Simulation summary

Crystal	Space group	System	Theory	Remark	Result
tetragonal Ru2YGeP	I4mm, No. 107	neutral Y vacancy (V_Y), pure-element reservoirs, 25-atom supercell	DFT (r2SCAN)	-	formation energy 4.3 eV
orthorhombic K3H2F	Immm, No. 71	-	hybrid DFT (HSE06)	-	theoretical smallest direct gap 5.168 eV; hole mass (harmonic mean over directions) 1.784 m_e
orthorhombic SnTe	Pnma, No. 62	sheet, thickness of 3 layers	hybrid DFT (HSE06)	-	ionization energy 4.4 eV
InAg5Sr	-	(100) film, roughly 7 Å in thickness, outermost Ag sites occupied by Hg	DFT (PBEsol)	-	work function 4.0 eV
tetragonal ordered Hf0.4Zr0.4Ti0.2N	I4mm, No. 107	(110)-oriented surface, 4.5-Å-thick slab	vdW-DF-cx	doubtful: it includes the strain energy of another functional's geometry	surface energy 2.0 J/m2
tetragonal Ga4BAs5	I-4, No. 82	neutral Ga-on-B antisite defect (Ga_B), supercell size: 40 atoms	AM05	-	theoretical widest gap near the Fermi level 1.176 eV; theoretical gap between filled and empty levels 1.176 eV
tetragonal MnW3V4	P4/mmm, No. 123	(110)-oriented surface, 4.2-Å-thick slab	DFT (PBEsol)	-	surface energy 3.2 J/m2
tetragonal Pb2AcNaS4	I4/mmm, No. 139	(100)-oriented surface, 11.8-Å-thick slab	hybrid DFT (HSE06)	-	mean distance to the nearest neighbour 2.811 Å; distance between the film's outermost nuclei 9.206 Å; shortest distance between two atoms 2.711 Å
LaNiO3	R-3c	-	PBEsol+DMFT	-	largest lasting moment of a d shell in the paramagnet 0.536 μB; largest instantaneous moment of a d shell 1.341 μB; mass enhancement of the quasiparticles 2.622
monoclinic AgCuGe2P2S2	Pm, No. 6	-	SCAN+rVV10	doubtful: it includes the strain energy of another functional's geometry	energy of mixing from CuGePS and AgGePS in the R3m structure 18.50 meV/atom
cubic Sb5Se8	F-43m, No. 216	-	hybrid DFT (HSE06)	-	density of states within about 0.4 eV of the Fermi level 0.192 states/eV per atom
Hf5Si3	P63/mcm	Fe substituting for Si, 1 in 12	DFT (PBEsol)	-	density of states within about 0.4 eV of the Fermi level 0.601 states/eV per atom; spin polarisation near the Fermi level -0.58 %; net spin moment of the cell 0.621 μB; largest spin moment on one atom 0.624 μB
tetragonal ZrFe2Si2	I4/mmm, No. 139	(100)-oriented surface, 7.6-Å-thick slab	MACE-MPA-0 (machine-learned potential)	-	surface energy 2.3 J/m2
Fe3Co2	P4/mmm	(110) surface, 7.9 Å film	DFT (PBEsol)	-	density of states within about 0.2 eV of the Fermi level 0.733 states/eV per atom; spin polarisation near the Fermi level -54.05 %; largest spin moment on one atom 2.869 μB
tetragonal NpAsTe	P4/nmm, No. 129	-	DFT (r2SCAN)	-	net magnetic moment 1.2 μB/atom
orthorhombic CdLiRbS2	F222, No. 22	-	DFT (PBEsol)	-	volume 24 Å³/atom
Ti3VC3	Cmcm	Hf substituting for Ti (site 2 of 2), 1 in 12	BEEF-vdW	-	density of states within about 0.4 eV of the Fermi level 0.452 states/eV per atom
tetragonal Co2SrSb2	I4/mmm, No. 139	-	BEEF-vdW	-	density of states within about 0.2 eV of the Fermi level 0.528 states/eV per atom; spin polarisation near the Fermi level 5.19 %; largest spin moment on one atom 0.838 μB
tetragonal ordered Sr0.5Ca0.5O	P4/mmm, No. 123	F at the O position (F_O) (next to 2 Ca and 4 Sr), site fraction 1/16	hybrid DFT (HSE06)	doubtful	net spin moment of the cell 0.000 μB; largest spin moment on one atom 0.000 μB
tetragonal CuNi4Y2As3	P-4m2, No. 115	neutral As vacancy (V_As) (4-fold site), supercell size: 30 atoms	DFT (r2SCAN)	-	mean outward shift of the defect site's first shell of neighbours -0.043 Å; largest shift of a host atom 0.070 Å
orthorhombic BeSiN2	-	Te at the Be position (Te_Be), site fraction 1/8	hybrid DFT (HSE06)	-	lattice constant a 5.066 Å; lattice constant b 5.895 Å; lattice constant c 4.793 Å; mean distance from the doped site to its 4 nearest neighbours 2.268 Å; change in volume per atom 8.030 %
delafossite AlCuO2	R-3m, No. 166	Ta at the Cu position (Ta_Cu), 25% Ta doping	DD-r²SCANH	-	net spin moment of the cell 1.998 μB; largest spin moment on one atom 1.052 μB
monoclinic Cd2MgSTe2	Cm, No. 8	(010)-oriented surface, 11.0-Å-thick slab	r²SCAN+D3(BJ)-ATM	-	electron affinity 3.6 eV
monoclinic ordered CuBS0.5Se1.5	C2, No. 5	Te at the S position (Te_S), site fraction 1/4	r²SCAN+D4	-	theoretical widest gap near the Fermi level 1.629 eV; theoretical gap between filled and empty levels 1.629 eV
trigonal Bi2ScBa3O9	P-3m1, No. 164	neutral Ba vacancy (V_Ba) (site 2 of 2), pure-element reservoirs, 30-atom supercell	DFT (r2SCAN)	-	formation energy 7.7 eV
tetragonal Rh4YLa2Sb3	P-4m2, No. 115	neutral Rh-on-Sb antisite defect (Rh_Sb) (5-fold site), pure-element reservoirs, 30-atom supercell	DFT (PBEsol)	-	formation energy 2.0 eV
orthorhombic Ba5P4	Cmce, No. 64	-	HSE12s	-	theoretical band gap 1.5 eV
RbCrCl3	P-1	neutral Cr vacancy (4-fold site), 30-atom cell, from the pure elements	GAM	not the ground state; doubtful: it includes the strain energy of another functional's geometry	formation energy 0.9 eV
trigonal ScBaP2O8	P-3m1, No. 164	neutral P vacancy (V_P), supercell size: 36 atoms	r²SCAN+SOC	-	density of states within about 0.4 eV of the Fermi level 0.577 states/eV per atom
orthorhombic ReWS4	Pmmn, No. 59	sheet, thickness of 2 layers	DFT (r2SCAN)	-	density of states within about 0.2 eV of the Fermi level 0.451 states/eV per atom
hexagonal Sc5Si3	P63/mcm, No. 193	In at the Si position (In_Si), site fraction 1/12	rMS-RPBEl	doubtful: it includes the strain energy of another functional's geometry	substitution energy 1.2 eV
rhombohedral Bi3ZnMg3K	R3m, No. 160	-	PET-OMat-S (machine-learned potential)	-	shear modulus (Hill average) 10.27 GPa; Young's modulus (Hill average) 26.81 GPa; highest zone-centre vibration of the computed cell 228.1 cm⁻¹; Poisson's ratio (Hill average) 0.305; longitudinal speed of sound in a polycrystal 2.665 km/s; transverse speed of sound in a polycrystal 1.412 km/s